LiRuNiGa in F-43m by GGA-PBEsol => density of states within about 0.2 eV of the Fermi level 0.869 states/eV per atom, mean Fermi velocity 3.587 10⁵ m/s, shear modulus (Hill average) 64.49 GPa, Young's modulus (Hill average) 170.6 GPa, elastic constant C11 210.3 GPa, elastic constant C12 134.9 GPa
intermetallic Co2Ni2Cu3 in Imm2, orthorhombic, -1.5% [001] uniaxial strain by GGA-PBEsol => density of states within about 0.2 eV of the Fermi level 1.063 states/eV per atom, spin polarisation near the Fermi level -67.14 %, largest spin moment on one atom 1.666 μB, energy relative to the unstrained cell 1.893 meV/atom, uniaxial stress, positive in tension -3.914 GPa
zirconium carbide (Zr6C) in P-31m, trigonal by WC => density of states within about 0.2 eV of the Fermi level 0.960 states/eV per atom
calcium palladium phosphide (CaPdP) in P6_3/mmc, hexagonal, (10-10) biaxial strain, ε = +1% by LDA => density of states within about 0.2 eV of the Fermi level 0.611 states/eV per atom
AlB2-type plutonium diboride, +1% [0001] uniaxial strain by LDA (remark: not the ground state) => density of states within about 0.2 eV of the Fermi level 1.814 states/eV per atom, mean Fermi velocity 1.472 10⁵ m/s, spin polarisation near the Fermi level 65.55 %, largest spin moment on one atom 3.505 μB, energy relative to the unstrained cell 1.198 meV/atom, uniaxial stress, positive in tension 3.579 GPa
Fe2Ni in P-3m1, -1% biaxial strain in the (11-20) plane by LDA => density of states within about 0.2 eV of the Fermi level 1.600 states/eV per atom, mean Fermi velocity 2.394 10⁵ m/s, spin polarisation near the Fermi level -19.06 %, largest spin moment on one atom 2.083 μB
intermetallic Gd3Pt2AuIn3 in P-62m, hexagonal, using the La3Pt2AuIn3 cell parameters by v2-sregTM => density of states within about 0.2 eV of the Fermi level 0.674 states/eV per atom, spin polarisation near the Fermi level -9.21 %, largest spin moment on one atom 6.857 μB
1T-silicon ditelluride, uniaxially strained by +3% along [11-20], zero transverse strain by rVV10 => density of states within about 0.2 eV of the Fermi level 0.548 states/eV per atom, mean Fermi velocity 4.439 10⁵ m/s, energy relative to the unstrained cell 5.477 meV/atom, uniaxial stress, positive in tension 1.899 GPa
cobalt ruthenium antimonide (CoRu2Sb) in Fm-3m, cubic by HSE => density of states within about 0.2 eV of the Fermi level 0.274 states/eV per atom, spin polarisation near the Fermi level 49.50 %, largest spin moment on one atom 2.238 μB
intermetallic Cu3Ag2Sn in Amm2, orthorhombic, +2.4% [100] uniaxial strain by GGA-PBEsol => density of states within about 0.2 eV of the Fermi level 0.292 states/eV per atom, energy relative to the unstrained cell 1.796 meV/atom, uniaxial stress, positive in tension 1.362 GPa
intermetallic TaMn4Al3 in P4/mmm, tetragonal by GGA-PBEsol => density of states within about 0.2 eV of the Fermi level 0.878 states/eV per atom, spin polarisation near the Fermi level -77.55 %, largest spin moment on one atom 1.994 μB
intermetallic NbNi7 in Fm-3m, cubic by AM05 => density of states within about 0.2 eV of the Fermi level 1.319 states/eV per atom, spin polarisation near the Fermi level -16.63 %, largest spin moment on one atom 0.234 μB